Compound & Symmetry & Method & Ba–N nearest-neighbor distance [Å] & Nearest-neighbour In–In distance [Å] \\
\hline
Ba₃InN (barium indium nitride) & No. 2 & r2SCAN+rVV10 & 2.48 & 2.90 \\